First-principles data

- In4GaAs3Sb2 [R3m], +1% biaxial strain in the (11-20) plane: SOGGA min. optical phonon freq. at Γ (imag. as negative) 26.25 cm^-1
- LaPd$_{2}$Al [#166]: hybrid DFT (HSE06) min. optical phonon freq. at Γ (imag. as negative) 88.05 cm^-1
- ordered In$_{0.2}$Ga$_{0.8}$Bi [#119]: DFT-PBEsol min. optical phonon freq. at Γ (imag. as negative) 22.83 cm^-1
- SrPdTe [#216]: rVV10 min. optical phonon freq. at Γ (imag. as negative) 70.16 cm^-1
- Sr2IrCuN2 [Pmmm], on the lattice of Ca2IrCuN2: hybrid DFT (HSE06) min. optical phonon freq. at Γ (imag. as negative) 83.10 cm^-1
- ReRh$_{2}$ [#71]: hybrid DFT (HSE06) min. optical phonon freq. at Γ (imag. as negative) 132.5 cm^-1
- HfAuZn$_{2}$ [#216]: DFT (LDA) min. optical phonon freq. at Γ (imag. as negative) 119.2 cm^-1
- GaAlPSb [#26]: PET-OMAD-S (machine-learned potential) min. optical phonon freq. at Γ (imag. as negative) 52.09 cm^-1
- Mg6InSn [P4/mmm]: hybrid DFT (HSE06) min. optical phonon freq. at Γ (imag. as negative) 68.76 cm^-1
- MgSc$_{2}$GeO$_{6}$ [#164], +1.6% (0001) biaxial strain: SevenNet-l3i5 (machine-learned potential) min. optical phonon freq. at Γ (imag. as negative) 58.40 cm^-1
- InGa$_{6}$P$_{5}$As$_{2}$ [#160]: DFT (r2SCAN) min. optical phonon freq. at Γ (imag. as negative) 36.43 cm^-1
- NiWO4 [P2/c], -3% biaxial strain in the (100) plane: SevenNet-l3i5 (machine-learned potential) (remark: not the ground state) min. optical phonon freq. at Γ (imag. as negative) 97.13 cm^-1